DFT results

1. HfZrO4 (Pc), La on Hf's site next to Ti on Hf's site, polar orthorhombic phase, Hf and Zr in alternate (001) planes, charge 0, spin 1/2, about C1 symmetry, nucleus: Zr with 7 O at 2.03 to 2.24 Å, 3.21 Å from the atom with the most spin: DD-PBE0 on HSE06 geometries (remark: a lower, rearranged state exists) net spin on the atom (in its Voronoi cell) -0.004 electrons